DSH predicts that BaAl2ZrO6 (No. 123) has a calculated band gap of 3.7 eV.
DFT (LDA) gives V2WSiGe5 (No. 1) a density of states within about 0.2 eV of the Fermi level of 0.487 states/eV per atom.
DFT-r2SCAN predicts that Sr4CuAg3Zn2 (Cm) (+2% biaxial strain in the (001) plane) has a lattice constant a of 7.796 Å, a lattice constant b of 9.847 Å, a lattice constant c of 7.556 Å, a density of 5.252 g/cm³, a mean distance to the nearest neighbour of 2.855 Å and a shortest distance from Sr to its first shell of neighbours of 3.280 Å.
DFT (LDA) predicts that Nb3Ir (Pm-3n) has a density of states within about 0.2 eV of the Fermi level of 0.683 states/eV per atom.
PET-OMat-S (machine-learned potential) gives SrVSbO6 (No. 2) (ordered P-1 structure with 67% unlike-atom pairs) a transverse speed of sound in a polycrystal of 3.091 km/s and an elastic Debye temperature of 420.8 K.
DFT-PBEsol gives CaSnO3 (calcium tin oxide) (No. 140) a calculated smallest direct gap of 2.356 eV.
DFT-HSE06 predicts that wurtzite magnesium telluride (No. 186) (under uniaxial strain of -4.5% in the [11-20] direction, other dimensions fixed) has a calculated smallest direct gap of 3.331 eV, a hole mass (harmonic mean over directions) of 0.504 m_e, an energy relative to the unstrained cell of 12.64 meV/atom and a uniaxial stress, positive in tension of -2.706 GPa. Measurements on unstrained MgTe (β, wurtzite, P63mc) find a band gap of 3.49 eV (direct).
DFT-PBEsol gives NaIn4I5 (No. 166) a volume of 38 Å³ per atom.